r2SCAN+rVV10 gives the band of the antisymmetric C-H stretch of CH3 bonded to N (mixed with the antisymmetric C-H stretch of CH3 bonded to Si; the lower in wavenumber of 2 such; one mode per cell) at the reacting site before the step O-H* + O-SiMe2(NMe2)* → (O)2SiMe2* + HNMe2 (earlier: SiMe2(NMe2)2 binds at O-H and loses NMe2 as HNMe2) on amorphous SiO2 with 4.1 OH per nm² (1.5 nm² cell) (remark: one small patch, and a learned potential made the glass) an average length of the stretching bonds of 1.093 Å, a bond-parallel Cartesian force constant k_∥ between the two bonded atoms of 29.7 eV/Å² and an assigned motion's contribution to the vibrational band of 70 %.
rev-vdW-DF2 gives the band of the symmetric N-H stretch of hydrogen-bonded NH2 bonded to Si (the lower in wavenumber of 2 such; 2 modes per cell) at the reacting site after the step N-MoF5* + N2H4 → N-MoF4(NHNH2)* + HF (earlier: MoF6 binds at N-H and loses F as HF; one surface proton had also moved) on (0001)-oriented β-Si3N4 with 6.0 NH2 and 6.0 NH surface species per nm² (1.5 nm² per periodic cell) (remark: the product may have lower forms) an average length of the stretching bonds of 1.025 Å.
r2SCAN+rVV10 gives the band of the symmetric Mo-F stretch of F bonded to Mo (mixed with the bend of OH bonded to two Al; one mode per cell) at the reacting site after the step O-MoF5* + H2O → O-MoF4(OH)* + HF (earlier: MoF6 binds at O-H and loses F as HF) on hydroxylated α-Al2O3(0001) with a bridging OH density of 15.3 nm⁻² (1.4 nm² per periodic cell) (remark: the product may have lower forms) an average length of the stretching bonds of 1.893 Å and a bond-parallel Cartesian force constant k_∥ between the two bonded atoms of 17.5 eV/Å².
rev-vdW-DF2 predicts that the band of the Si-Si stretch of SiH2 bonded to two Si (mixed with the motion of the slab's own bonds; the higher in wavenumber of 2 such; one mode per cell) at the reacting site after the step SiH2(g) → SiH2* (at the two atoms of one dimer (bare Si and bare Si)) on bare Si(001)-2×1 (2.4 nm² per periodic cell) (remark: the product may have lower forms) has an average length of the stretching bonds of 2.337 Å.